Computed values

r2SCAN+rVV10 predicts that Sr4P (strontium phosphide) [#221] has a mean atomic volume of 45 Å3/atom.

r2SCAN meta-GGA predicts that half-Heusler VCoSb has a nearest-neighbour bond length d(Co–Sb) of 2.52 Å and a nearest-neighbour bond length d(V–Co) of 2.52 Å.